First-principles data

According to r2SCAN, the (001) surface of NiTi (space group Pnma) (10.1 Å film) has an E_vac − EF of 3.73 eV.